Calculated properties

crystal	theory	remark	result
one tungsten atom on an unsupported, defect-free monolayer of 1H-MoSe$_2$	rev-vdW-DF2 on r2SCAN+rVV10 geometries	not checked against measurements; the top is a crossing of two electronic states; a trap on the path costs more to leave; assumes that the spin changes freely	permeation barrier across the sheet, referenced to the landing site 0.06 eV
single K atom on freestanding h-BN monolayer with a 21.8° tilt grain boundary of pentagon-heptagon (5-7) pairs containing N-N bonds	HSE06+rVV10 on r2SCAN+rVV10 geometries	not checked against measurements	E$_b$(top→bottom) through the sheet, referenced to the landing site 7.77 eV; penetration barrier from below, relative to the landing site 7.77 eV; cross-layer diffusion barrier from the global-minimum site 7.51 eV
isolated Ga atom on a suspended pristine 1T-PtSe$_2$ monolayer	r2SCAN+rVV10	not checked against measurements; a trap on the path costs more to leave	permeation barrier across the sheet, referenced to the landing site 1.46 eV
single Bi atom on freestanding 1H-MoS$_2$ monolayer with one S vacancy in the top S layer	HSE06+rVV10 on r2SCAN+rVV10 geometries	not checked against measurements	E$_b$(top→bottom) through the sheet, referenced to the landing site 8.17 eV; penetration barrier from below, relative to the landing site 5.43 eV
isolated Mg atom on a suspended pristine 1T-HfS$_2$ monolayer	r2SCAN+rVV10	not checked against measurements; may not be converged	permeation barrier across the sheet, referenced to the landing site 4.07 eV
single Cs atom on freestanding 1H-WSe$_2$ monolayer with one Se vacancy in the top Se layer	r2SCAN+rVV10	not checked against measurements	E$_b$(top→bottom) through the sheet, referenced to the landing site 10.61 eV; penetration barrier from below, relative to the landing site 10.08 eV
one Ni atom on free-standing pristine monolayer 1T-PtS2	r2SCAN+rVV10	not checked against measurements; may not be converged	permeation barrier across the sheet, referenced to the landing site 2.19 eV
one Ca atom on a free-standing 1H-TaS$_2$ monolayer with a top-bottom S vacancy pair at the closest possible separation	rev-vdW-DF2	not checked against measurements; a trap on the path costs more to leave	permeation barrier across the sheet, referenced to the landing site 3.12 eV
one Li atom on free-standing monolayer 1T-HfSe2 with two Se vacancies, one in each face and as close as they can be	r2SCAN+rVV10	not checked against measurements; the empty opening is metastable	permeation barrier across the sheet, referenced to the landing site 1.31 eV
lone cobalt atom on a free-standing one-layer 1T-HfS$_2$ membrane with one missing S atom in the top face	rev-vdW-DF2 on r2SCAN+rVV10 geometries	not checked against measurements	E$_b$(top→bottom) through the sheet, referenced to the landing site 0.84 eV; penetration barrier from below, relative to the landing site 2.02 eV
one Sb atom on free-standing monolayer h-BN with a four-atom hole (one N and its three neighbours)	RPBE on r2SCAN+rVV10 geometries	not checked against measurements; the top is a crossing of two electronic states; assumes that the spin changes freely; leaving the opening costs more	permeation barrier across the sheet, referenced to the landing site 0.17 eV
one Pt atom on free-standing graphene with a six-atom hole (one ring) whose 6 rim atoms each carry one F	rev-vdW-DF2 on r2SCAN+rVV10 geometries	not checked against measurements; a trap on the path costs more to leave	permeation barrier across the sheet, referenced to the landing site 1.94 eV
one Rh atom on free-standing monolayer h-BN with a single B vacancy, at 2% biaxial tension	r2SCAN+rVV10	not checked against measurements; leaving the opening costs more	permeation barrier across the sheet, referenced to the landing site 2.09 eV
isolated Mg atom on a suspended pristine 1T-TiS$_2$ monolayer	HSE06+rVV10 on r2SCAN+rVV10 geometries	not checked against measurements	permeation barrier across the sheet, referenced to the landing site 2.80 eV
Rh adatom on free-standing 1H-WS$_2$ monolayer with a WS_6 vacancy, one W removed with all six nearest S	r2SCAN+rVV10	not checked against measurements; the empty opening is metastable; the atom falls into the opening, which then holds it; leaving the opening costs more	permeation barrier across the sheet, referenced to the landing site 0.00 eV
isolated Pd atom on suspended defect-free single-layer 2H-MoS$_2$, strained 6% biaxially in tension	RPBE on r2SCAN+rVV10 geometries	not checked against measurements; assumes that the spin changes freely	permeation barrier across the sheet, referenced to the landing site 2.65 eV